At the PBEsol ΔSCF on HSE06 geometries level, a Si atom (bonded to 3 N at 1.75 to 1.79 Å and 1 Si at 2.42 Å; 1.5 Å from the defect's centre; 0.5 Å into the amorphous Si3N4 from the interface) at an O vacancy (charge -1; spin moment 1 μB; 0.3 Å into the amorphous Si3N4 from the interface) in a stack of SiO2 on Si3N4 (remark: atoms' shifts narrowly missed their lab check; one small model of the interface; the carrier is trapped on other atoms nearby; the frozen core made Si's shifts 12% too large in test molecules) shows a Si 2p initial-state shift referenced to the same atom without the defect of -0.61 eV and a final-state (screening) contribution to the Si 2p binding energy shift relative to the same atom in the defect-free structure of -0.48 eV.